DFT results

Crystal  Symmetry  System  Functional  Remark  Result
cubic BAs  -  +4.5% strain along the [111] axis, no transverse cell relaxation  GFN1-xTB (tight binding)  -  hole mass (harmonic mean over directions) 0.214 m_e; energy relative to the unstrained cell 27.26 meV/atom; uniaxial stress, positive in tension 14.11 GPa
α-quartz SiO2  P3121  -  LDA  doubtful  hole mass (harmonic mean over directions) 3.402 m_e
ordered Sc$_{0.5}$In$_{0.5}$N  P$\bar{4}$m2, no. 115  (001) plane strained biaxially by +1%, remaining dimensions unchanged  PBEsol  -  hole mass (harmonic mean over directions) 1.143 m_e; energy relative to the unstrained cell 2.498 meV/atom; mean in-plane stress, positive in tension 2.969 GPa
cubic SrF$_2$  -  -1.5% (110) biaxial strain  PBEsol  -  hole mass (harmonic mean over directions) 2.046 m_e; energy relative to the unstrained cell 3.404 meV/atom; mean in-plane stress, positive in tension -1.997 GPa